Computed values

dicobalt hexacarbonyl tert-butylacetylene adsorbed on bare Si0.5Ge0.5(100), with buckled dimers (p(2×2)), coverage 0.41 per nm², intact by r2SCAN+rVV10 (remark: partly dissociated, with a bond stretched by over 18%; one random arrangement of the alloy) -> shortest bond from adsorbate Co to surface Ge 2.43 angstrom, shortest bond from adsorbate C to surface Si 1.92 angstrom, largest Δd(Co-Co) on adsorption 1.311 angstrom, maximum change in Co–C bond length upon adsorption 1.279 angstrom, largest Δd(C-C) on adsorption 0.062 angstrom